Calculated properties

## RbSnCl$_2$I(110) surface (P2$_1$/m, #11), film thickness 9.2 Å
LDA results
conduction band minimum below the vacuum level: 3.17 eV

## CaTiNbIr$_2$ (I$\bar{4}$m2, #119), Sc dopant on a Ca site (ScCa), sublattice concentration 1/5
PBEsol results
electronic density of states near the Fermi level (within about 0.4 eV): 0.659 states/eV per atom

## NaMnBi (P4/nmm, #129), neutral Mn interstitial (Mn$_{\mathrm{i}}$), supercell size: 24 atoms
HSE06 results
remark: doubtful: the moment doesn't fit the electron count, so bands are partly filled on this k-mesh
calculated gap between the highest occupied and lowest unoccupied levels: 0.000 eV
net spin magnetization integrated over the cell: 3.752 μB
largest local magnetic moment (spin contribution): 4.291 μB

## TaNb$_2$Mo$_3$(101) surface (P4/mmm, #123), film thickness 6.1 Å
HSE06 results
remark: doubtful: it includes the strain energy of another functional's geometry
surface energy per unit area: 3.26 J m⁻²

## Ca$_5$Au$_4$In (P4/mmm, #123)
TM results
electronic density of states near the Fermi level (within about 0.2 eV): 0.594 states/eV per atom

## CoTi2S4 (C2/m), (010) surface, 6.6 Å film
vdW-DF results
remark: doubtful: it includes the strain energy of another functional's geometry
surface energy per unit area: 0.83 J m⁻²

## Ga$_4$AlAs$_5$(100) surface (Imm2, #44), film thickness 8.1 Å
PBEsol results
conduction band minimum below the vacuum level: 4.08 eV

## B3P2As (P3m1), (11-20) surface, 9.8 Å film
WC results
E$_{vac}$ − E$_{VBM}$: 5.25 eV

## LaPd$_8$In$_2$(010) surface (P$\bar{1}$, #2), film thickness 18.5 Å
r²SCAN results
surface energy per unit area: 1.31 J m⁻²

## SrPuO$_4$ (R$\bar{3}$m, #166), N dopant on an O site (NO) (4-fold site), sublattice concentration 1/16
HSE06 results
remark: doubtful: the cells may be in different spin or electronic states, so their differences needn't come from the stated change
electronic density of states near the Fermi level (within about 0.4 eV): 0.002 states/eV per atom
largest local magnetic moment (spin contribution): 1.997 μB

## Hf$_3$TiBi$_2$P$_2$ (P3m1, #156), Ge dopant on a Bi site (GeBi) (next to 6 Hf), sublattice concentration 1/8
PBEsol results
electronic density of states near the Fermi level (within about 0.4 eV): 0.431 states/eV per atom

## ZrCoSi (P21/m), As substituting for Si (next to 3 Co and 6 Zr), 1 in 12
PBEsol results
remark: doubtful: the average over energy may be far from the value at the Fermi level itself, and can even change the other way
electronic density of states near the Fermi level (within about 0.4 eV): 0.722 states/eV per atom

## CuAuSn$_8$ (C222, #21)
PBEsol results
formation energy from the elements: -0.07 eV per atom

## Na$_{10}$Pd$_5$S$_9$O (P1, #1), mid pair
HSE12 results
calculated width of the largest electronic gap close to E$_F$: 2.505 eV
calculated gap between the highest occupied and lowest unoccupied levels: 2.505 eV

## PdNi$_2$Ge$_2$ (Pm, #6)
r2SCAN+rVV10 results
electronic density of states near the Fermi level (within about 0.2 eV): 0.427 states/eV per atom

## Y5Bi4Se (I4/m), (110) surface, 20.6 Å film
r2SCAN+SOC results
remark: doubtful: it includes the strain energy of another functional's geometry
surface energy per unit area: 0.83 J m⁻²